{"formula": "RbK2Cl3", "sg": "P-3m1", "xc": "HSE06", "volume [Å3/atom]": 34}
{"formula": "NiCo2Al3", "sg": "P4/mmm", "xc": "PBEsol", "formation energy per atom [eV per atom]": -0.6}
{"formula": "BaCuSb", "sg": "P-6m2", "xc": "AM05", "volume [Å3/atom]": 28}
{"formula": "AuIn3", "sg": "Pmm2", "xc": "HSE06", "density of states within about 0.2 eV of the Fermi energy [states/eV per atom]": 0.382, "Fermi velocity averaged over the Fermi surface [10⁵ m/s]": 13.71}
{"formula": "ordered GaAs0.8Sb0.2", "sg": "Cm", "xc": "MACE-MPA-0 (machine-learned potential)", "elastic Debye temperature θD [K]": 271.0}
{"formula": "HfPtSi", "sg": "F-43m", "xc": "MACE-MPA-0 (machine-learned potential)", "bulk modulus B0 [GPa]": 188}
{"formula": "W2NiAl3", "sg": "R-3m", "case": "-4.5% uniaxial strain along [0001], other dimensions held", "xc": "r2SCAN", "remark": "without LO-TO splitting", "highest phonon wavenumber at q = 0 (without LO–TO splitting) [cm⁻¹]": 619}
{"formula": "ZrSn2S3Se3", "sg": "P3m1", "case": "+0.75% uniaxial deformation along [11-20]", "xc": "HSE06+D3(BJ)", "volume [Å3/atom]": 23}
{"formula": "ZnAsS3", "sg": "C2/m", "case": "+1% biaxial strain in the (001) plane", "xc": "r²SCAN+D3(BJ)", "volume [Å3/atom]": 21}
{"formula": "RbMgAs", "sg": "P4/nmm", "xc": "PBEsol", "elastic Debye temperature θD [K]": 237.7}
{"formula": "Cs2Ca2AsP", "sg": "P4mm", "xc": "WC", "calculated Eg [eV]": 1.5}
{"formula": "ordered Hg0.5Zn0.5Te", "sg": "P-4m2", "xc": "PBEsol", "remark": "without LO-TO splitting", "highest phonon wavenumber at q = 0 (without LO–TO splitting) [cm⁻¹]": 178}